Simulation summary

Mo substituting for Si at the (101) twin boundary in MnP-type NiSi (substituting on the most open Si site, one solute atom per 1.01 nm²) was studied in DFT (r2SCAN) (remark: not checked against measurements), where its segregation energy from a substitutional site in bulk NiSi (negative if bound) equals -1.24 eV.